Computed values

Formula & Space group & Case & Theory & Remark & Result \\
\hline
CaLaPTe & R3m & - & DFT-r2SCAN & - & powder d$_{eff}$ 11.1 pm/V; maximum second-order NLO coefficient d for co-polarized fundamental and SH waves 23.1 pm/V; Miller's ratio 0.028 pm/V \\
BiFe$_{2}$ScO$_{6}$ & R3 & - & r2SCAN+U and HSE06 & - & single-crystal elastic constant C11 294 GPa; single-crystal elastic constant C12 148 GPa; single-crystal elastic constant C13 98.0 GPa; single-crystal elastic constant C33 208 GPa; single-crystal elastic constant C44 67.4 GPa; single-crystal elastic constant C14 7.9 GPa \\
NaLi$_{2}$BP$_{2}$O$_{8}$ & P$\bar{1}$ & electron carriers & HSE06 + spin-orbit coupling & - & peak thermoelectric power factor per relaxation time at 300 K 3.2 ×10¹⁰ W/(m K² s); peak thermoelectric power factor per relaxation time at 600 K 8.8 ×10¹⁰ W/(m K² s); peak thermoelectric power factor per relaxation time at 900 K 16 ×10¹⁰ W/(m K² s) \\
SrPdP$_{2}$O$_{7}$ & Imma & electron carriers & r2SCAN + spin-orbit coupling & The undoped crystal's own electrons and holes change the coefficient by 10 μV/K or more up to 10¹⁸ per cm³ at 600 K and up to 10²⁰ at 900 K, and the second set's often at heavier doping and lower temperature too. Those values, of which some even have their sign reversed, hang on the gap, and on giving electrons and holes the same relaxation time. r2SCAN usually makes a gap too narrow. HSE06 gives these bands a gap of 2.55 eV; The electrons are so heavy that they may hop rather than move in bands, which the calculation assumes & thermopower at 600 K for a doping level of 1e+18 cm⁻³ -575 μV K⁻¹; thermopower at 600 K for a doping level of 1e+19 cm⁻³ -542 μV K⁻¹; thermopower at 600 K for a doping level of 1e+20 cm⁻³ -345 μV K⁻¹; thermopower at 600 K for a doping level of 1e+21 cm⁻³ -145 μV K⁻¹ \\
CaCd$_{2}$ & Imma & - & DFT-r2SCAN & - & maximum phonon frequency 177 cm⁻¹; phonon band center 102 cm⁻¹; equivalent Debye temperature for the first phonon frequency moment 196 K; width of the largest phonon bandgap 0 cm⁻¹; vibrational energy at 0 K 19.0 meV/atom; specific isochoric heat capacity c$_{v}$ at T = 298 K 0.276 J g⁻¹ K⁻¹ \\
Cs2Po & Fm-3m & - & r2SCAN+rVV10 & - & √⟨u²⟩ per Cartesian component for Cs at 298 K 0.213 Å; √⟨u²⟩ per Cartesian component for Po at 298 K 0.200 Å \\
InAl7N8 & Cm & at 300 K & DFT-r2SCAN & - & lattice thermal conductivity κ$_{L}$ 89 W/m-K; isotope-pure lattice thermal conductivity (LTC) 90 W/m-K; lattice thermal conductivity of a polycrystal with 100 nm grains 30 W/m-K; lattice thermal diffusivity α$_{L}$ 38 mm²/s; C$_{V}$ per unit volume 2.36 MJ/(m³ K); heat-capacity-weighted anharmonic linewidth-to-frequency ratio in percent 0.25 \\
delafossite LuAgO$_{2}$ & - & T = 300 K & DFT-r2SCAN & - & 50% thermal conductivity accumulation frequency at 100 nm grain size 90 cm⁻¹; 90% thermal conductivity accumulation frequency at 100 nm grain size 207 cm⁻¹ \\